{"formula": "As vacancy near where Al2O3 meets the cation-terminated (001) face of In0.5Ga0.5As", "case": "1.9 Å into the In0.5Ga0.5As from interface 2, the lower cation-terminated (001) face of In0.5Ga0.5As against Al2O3, at a site bonded to 2 Ga + 2 In", "xc": "HISS", "remark": "one site in one model; one charge is only metastable; includes a wider rearrangement of the stack; the defect moves or rebonds away from this site; the same calculation in HSE06 missed its lab check", "transition level above valence band of In0.5Ga0.5As (+2/+1) [eV]": -0.06}